[r2SCAN meta-GGA] MgLa2GeO6 (R-3): E_f = -3.1 eV atom⁻¹
[r²SCANh] Cs2NaInBr4 (P2/m), on the lattice of Cs2NaInI4: calculated energy gap = 4.0 eV